First-principles data

## non-crystalline In₂O₃, O atom (neighbours In at 2.09 Å (which has 6 O), In at 2.15 Å (5 O), In at 2.17 Å (5 O), In at 2.22 Å (6 O)), quenched structure 4, no defects, broadening of 1 eV, energy axis shifted so the ZnO peak matches experiment
r2SCAN with half a core hole results
remark: not checked against measurements; a learned potential made the glass
O K-edge absorption cross section at the 1st of 4 peaks: 0.79 Mb
oxygen K-edge photoabsorption cross section at peak 2 of 4: 0.84 Mb
oxygen K-edge X-ray absorption cross section at peak 3 of 4: 1.06 Mb
peak absorption cross section σ_peak at the oxygen K edge (4th peak out of 4): 0.84 Mb

## amorphous InGaZnO4, O atom (neighbours Ga at 1.89 Å (which has 4 O), Ga at 1.92 Å (4 O), In at 2.20 Å (5 O), Zn at 2.20 Å (5 O); 2.54 Å from the defect) at an O vacancy (charge +2; the missing O was bonded to 3 In and 1 Ga; nearest metals Ga at 2.2 Å, In at 2.2 Å, In at 2.3 Å, In at 2.6 Å and Ga at 3.4 Å), 1 eV broadening, energy scale calibrated to ZnO's measured peak
r2SCAN with a full core hole results
remark: not checked against measurements; a learned potential made the glass
O K-edge absorption cross section at the 1st of 4 peaks: 1.15 Mb
oxygen K-edge photoabsorption cross section at peak 2 of 4: 0.85 Mb
oxygen K-edge X-ray absorption cross section at peak 3 of 4: 0.59 Mb
peak absorption cross section σ_peak at the oxygen K edge (4th peak out of 4): 0.46 Mb

## a-In-Zn-O (cation ratio In:Zn = 1:3), O atom (neighbours Zn at 1.95 Å (which has 4 O), Zn at 2.13 Å (4 O), In at 2.18 Å (5 O), In at 2.30 Å (6 O); 2.21 Å from the defect) at an O vacancy (charge +2; the missing O was bonded to 1 In and 4 Zn; nearest metals Zn at 2.0 Å, Zn at 2.0 Å, In at 2.3 Å, Zn at 2.8 Å and Zn at 2.9 Å), convolved with a 1 eV broadening function, energies calibrated on the observed peak of ZnO
r2SCAN with half a core hole results
remark: not checked against measurements; a learned potential made the glass
O K-edge absorption cross section at the 1st of 4 peaks: 1.32 Mb
oxygen K-edge photoabsorption cross section at peak 2 of 4: 1.05 Mb
oxygen K-edge X-ray absorption cross section at peak 3 of 4: 0.63 Mb
peak absorption cross section σ_peak at the oxygen K edge (4th peak out of 4): 0.45 Mb

## a-InGaZnO (In:Ga:Zn = 2:2:1), mean spectrum of 8 random O atoms, quenched structure 3, no defects, broadening of 1 eV, energy axis shifted so the ZnO peak matches experiment
LAK with a full core hole on r2SCAN geometries results
remark: not checked against measurements; a learned potential made the glass
O K-edge absorption cross section at the 1st of 2 peaks: 0.94 Mb
oxygen K-edge photoabsorption cross section at peak 2 of 2: 0.67 Mb

## a-InGaZnO (In:Ga:Zn = 2:1:2), O atom (neighbours Zn at 1.92 Å (which has 4 O), Zn at 1.94 Å (4 O), In at 2.01 Å (4 O); 3.12 Å from the defect) at an O vacancy (charge +2; the missing O was bonded to 3 In; nearest metals In at 2.5 Å, In at 2.5 Å, In at 2.5 Å, In at 3.3 Å and Zn at 3.4 Å), convolved with a 1 eV broadening function, energies calibrated on the observed peak of ZnO
r2SCAN with a full core hole results
remark: not checked against measurements; a learned potential made the glass; includes a lasting rearrangement of the glass
O K-edge absorption cross section at the 1st of 2 peaks: 0.34 Mb
oxygen K-edge photoabsorption cross section at peak 2 of 2: 0.88 Mb

## amorphous In-Ga-Zn oxide (In:Ga:Zn = 3:1:2), O atom (neighbours In at 2.04 Å (which has 5 O), In at 2.07 Å (5 O), In at 2.08 Å (5 O)), defect-free, quenched sample 3, 1 eV broadening, energy scale calibrated to ZnO's measured peak
r2SCAN with a full core hole results
remark: not checked against measurements; a learned potential made the glass
O K-edge absorption cross section at the 1st of 3 peaks: 0.96 Mb
oxygen K-edge photoabsorption cross section at peak 2 of 3: 0.69 Mb
oxygen K-edge X-ray absorption cross section at peak 3 of 3: 0.45 Mb

## a-InGaZnO (In:Ga:Zn = 4:2:3), O atom (neighbours In at 2.08 Å (which has 4 O), In at 2.09 Å (5 O), In at 2.21 Å (6 O); 2.28 Å from the defect) at an O vacancy (charge +2; the missing O was bonded to 4 In; nearest metals In at 2.3 Å, In at 2.3 Å, In at 2.6 Å, In at 2.6 Å and In at 3.3 Å), convolved with a 1 eV broadening function, energies calibrated on the observed peak of ZnO
r2SCAN with half a core hole results
remark: not checked against measurements; a learned potential made the glass
O K-edge absorption cross section at the 1st of 2 peaks: 1.20 Mb
oxygen K-edge photoabsorption cross section at peak 2 of 2: 0.65 Mb

## a-In-Ga-O (cation ratio In:Ga = 1:1), O atom (neighbours Ga at 1.84 Å (which has 4 O), Ga at 2.01 Å (5 O), In at 2.08 Å (6 O); 2.77 Å from the defect) at an O vacancy (charge +2; the missing O was bonded to 2 In and 1 Ga; nearest metals In at 2.1 Å, In at 2.4 Å, Ga at 2.6 Å, Ga at 3.6 Å and In at 3.7 Å), convolved with a 1 eV broadening function, energies calibrated on the observed peak of ZnO
r2SCAN with half a core hole results
remark: not checked against measurements; a learned potential made the glass; includes a lasting rearrangement of the glass
O K-edge absorption cross section at the 1st of 3 peaks: 1.06 Mb
oxygen K-edge photoabsorption cross section at peak 2 of 3: 1.10 Mb
oxygen K-edge X-ray absorption cross section at peak 3 of 3: 0.55 Mb

## a-InGaZnO (In:Ga:Zn = 10:1:1), O atom (of a hydroxyl; neighbours In at 2.29 Å (which has 6 O), In at 2.34 Å (6 O), In at 2.43 Å (6 O); H at 0.974 Å; 0.97 Å from the defect) at interstitial H (charge +1; as a hydroxyl; nearest metals In at 2.6 Å, In at 2.7 Å, In at 2.7 Å, Ga at 2.9 Å and In at 3.0 Å), convolved with a 1 eV broadening function, energies calibrated on the observed peak of ZnO
r2SCAN with half a core hole results
remark: not checked against measurements; a learned potential made the glass
O K-edge absorption cross section at the 1st of 2 peaks: 1.31 Mb
oxygen K-edge photoabsorption cross section at peak 2 of 2: 0.48 Mb

## amorphous In-Ga-Zn oxide (In:Ga:Zn = 2:1:1), O atom (neighbours Ga at 1.84 Å (which has 4 O), Zn at 2.01 Å (4 O), In at 2.10 Å (5 O); 2.46 Å from the defect) at an O vacancy (charge +2; the missing O was bonded to 2 In and 1 Zn; nearest metals In at 2.2 Å, Zn at 2.4 Å, In at 2.4 Å, In at 3.1 Å and Zn at 3.2 Å), 1 eV broadening, energy scale calibrated to ZnO's measured peak
r2SCAN with half a core hole results
remark: not checked against measurements; a learned potential made the glass
O K-edge absorption cross section at the 1st of 3 peaks: 1.27 Mb
oxygen K-edge photoabsorption cross section at peak 2 of 3: 0.68 Mb
oxygen K-edge X-ray absorption cross section at peak 3 of 3: 0.52 Mb

## a-In-Zn-O (cation ratio In:Zn = 1:1), O atom (neighbours Zn at 1.90 Å (which has 4 O), Zn at 2.04 Å (4 O), In at 2.11 Å (6 O), In at 2.21 Å (6 O)), quenched structure 1, no defects, broadening of 1 eV, energy axis shifted so the ZnO peak matches experiment
r2SCAN with a full core hole results
remark: not checked against measurements; a learned potential made the glass
O K-edge absorption cross section at the 1st of 2 peaks: 0.80 Mb
oxygen K-edge photoabsorption cross section at peak 2 of 2: 0.94 Mb

## amorphous Ga2O3, mean spectrum of 8 random O atoms, defect-free, quenched sample 3, 1 eV broadening, energy scale calibrated to ZnO's measured peak
LAK with a full core hole on r2SCAN geometries results
remark: not checked against measurements; a learned potential made the glass
O K-edge absorption cross section at the 1st of 2 peaks: 1.05 Mb
oxygen K-edge photoabsorption cross section at peak 2 of 2: 0.85 Mb

## a-InGaZnO (In:Ga:Zn = 4:1:1), O atom (neighbours Ga at 1.90 Å (which has 5 O), In at 2.01 Å (5 O), In at 2.07 Å (6 O)), quenched structure 3, no defects, broadening of 1 eV, energy axis shifted so the ZnO peak matches experiment
r2SCAN with a full core hole results
remark: not checked against measurements; a learned potential made the glass
O K-edge absorption cross section at the 1st of 2 peaks: 1.08 Mb
oxygen K-edge photoabsorption cross section at peak 2 of 2: 0.69 Mb

## a-InGaZnO (In:Ga:Zn = 1:3:2), O atom (neighbours Ga at 1.92 Å (which has 4 O), Ga at 1.93 Å (4 O), In at 2.14 Å (5 O); 2.51 Å from the defect) at an O vacancy (charge +2; the missing O was bonded to 1 In and 3 Ga; nearest metals Ga at 2.2 Å, In at 2.3 Å, Ga at 2.5 Å, Ga at 2.6 Å and Ga at 3.0 Å), convolved with a 1 eV broadening function, energies calibrated on the observed peak of ZnO
r2SCAN with a full core hole results
remark: not checked against measurements; a learned potential made the glass
O K-edge absorption cross section at the 1st of 4 peaks: 1.27 Mb
oxygen K-edge photoabsorption cross section at peak 2 of 4: 0.77 Mb
oxygen K-edge X-ray absorption cross section at peak 3 of 4: 0.40 Mb
peak absorption cross section σ_peak at the oxygen K edge (4th peak out of 4): 0.40 Mb

## amorphous In-Ga-Zn oxide (In:Ga:Zn = 1:3:6), mean spectrum of 8 random O atoms, defect-free, quenched sample 3, 1 eV broadening, energy scale calibrated to ZnO's measured peak
r2SCAN with a full core hole results
remark: not checked against measurements; a learned potential made the glass
O K-edge absorption cross section at the 1st of 2 peaks: 1.13 Mb
oxygen K-edge photoabsorption cross section at peak 2 of 2: 0.86 Mb

## a-InGaZnO (In:Ga:Zn = 1:1:4), O atom (neighbours Ga at 1.91 Å (which has 4 O), Zn at 1.93 Å (4 O), Zn at 1.95 Å (4 O), Zn at 2.00 Å (3 O)), quenched structure 1, no defects, broadening of 1 eV, energy axis shifted so the ZnO peak matches experiment
r2SCAN with half a core hole results
remark: not checked against measurements; a learned potential made the glass
O K-edge absorption cross section at the 1st of 4 peaks: 1.08 Mb
oxygen K-edge photoabsorption cross section at peak 2 of 4: 1.13 Mb
oxygen K-edge X-ray absorption cross section at peak 3 of 4: 1.13 Mb
peak absorption cross section σ_peak at the oxygen K edge (4th peak out of 4): 0.55 Mb

## a-InGaZnO (In:Ga:Zn = 1:2:1), O atom (neighbours Ga at 1.87 Å (which has 5 O), Ga at 1.88 Å (5 O), Zn at 2.01 Å (5 O)), quenched structure 1, no defects, broadening of 1 eV, energy axis shifted so the ZnO peak matches experiment
LAK with a full core hole on r2SCAN geometries results
remark: not checked against measurements; a learned potential made the glass
O K-edge absorption cross section at the 1st of 5 peaks: 0.76 Mb
oxygen K-edge photoabsorption cross section at peak 2 of 5: 0.71 Mb
oxygen K-edge X-ray absorption cross section at peak 3 of 5: 1.04 Mb
peak absorption cross section σ_peak at the oxygen K edge (4th peak out of 5): 0.58 Mb
peak absorption cross section σ_peak at the oxygen K edge (5th peak out of 5): 0.42 Mb

## a-InGaZnO (In:Ga:Zn = 5:1:3), O atom (neighbours Ga at 1.82 Å (which has 4 O), Ga at 1.87 Å (3 O), Zn at 2.04 Å (5 O); 3.13 Å from the defect) at an O vacancy (charge 0; the missing O was bonded to 1 Ga and 2 Zn; nearest metals Ga at 1.6 Å, Zn at 1.7 Å, Zn at 1.8 Å, In at 3.0 Å and Ga at 3.4 Å), convolved with a 1 eV broadening function, energies calibrated on the observed peak of ZnO
r2SCAN with a full core hole results
remark: not checked against measurements; a learned potential made the glass
O K-edge absorption cross section at the 1st of 2 peaks: 1.34 Mb
oxygen K-edge photoabsorption cross section at peak 2 of 2: 0.52 Mb

## amorphous In-Ga-Zn oxide (In:Ga:Zn = 1:1:2), O atom (neighbours Zn at 2.03 Å (which has 4 O), Zn at 2.11 Å (4 O), In at 2.11 Å (6 O), In at 2.32 Å (6 O)), defect-free, quenched sample 4, 1 eV broadening, energy scale calibrated to ZnO's measured peak
r2SCAN with a full core hole results
remark: not checked against measurements; a learned potential made the glass
O K-edge absorption cross section at the 1st of 4 peaks: 1.07 Mb
oxygen K-edge photoabsorption cross section at peak 2 of 4: 0.92 Mb
oxygen K-edge X-ray absorption cross section at peak 3 of 4: 0.61 Mb
peak absorption cross section σ_peak at the oxygen K edge (4th peak out of 4): 0.35 Mb

## amorphous In-Ga-Zn oxide (In:Ga:Zn = 5:1:6), O atom (neighbours Zn at 1.93 Å (which has 4 O), In at 2.08 Å (5 O), In at 2.19 Å (6 O)), defect-free, quenched sample 3, 1 eV broadening, energy scale calibrated to ZnO's measured peak
r2SCAN with a full core hole results
remark: not checked against measurements; a learned potential made the glass
O K-edge absorption cross section at the 1st of 4 peaks: 0.68 Mb
oxygen K-edge photoabsorption cross section at peak 2 of 4: 0.62 Mb
oxygen K-edge X-ray absorption cross section at peak 3 of 4: 0.80 Mb
peak absorption cross section σ_peak at the oxygen K edge (4th peak out of 4): 0.46 Mb